First-principles data

Formula & System & Method & Remark & Result \\
\hline
Cl-decorated O vacancy near the interface of amorphous HfO$_2$ on amorphous SiO$_2$ & 2.7 Å into the a-HfO$_2$ from interface 1 & TASK & one site in one model; the same calculation in HSE06 missed its lab check & E(+1/0) − E$_V$, with E$_V$ of amorphous HfO$_2$ 4.07 eV \\
O interstitial near the amorphous HfO$_2$/amorphous Al$_2$O$_3$ interface & charge-dependent bonding (+2: 1 Hf + 2 O, -2: 3 Hf), 4.4 Å within a-HfO$_2$ from interface 2 & TASK & one site in one model; a metastable level in HSE06; the glass itself may hold the carrier; not converged with the cell's size; the same calculation in HSE06 missed its lab check & E(0/-1) − E$_V$, with E$_V$ of amorphous HfO$_2$ 0.89 eV \\